First-principles data

half-Heusler ZrRhSb, (110) in-plane biaxial strain of +1.5% by HSE => calculated smallest direct gap 2.353 eV
In₂ZrF₆ in C2/m, uniaxial strain ε = +1% along [100] by PET-MAD-S 1.6 (machine-learned potential) => volume 19.5 Å³/atom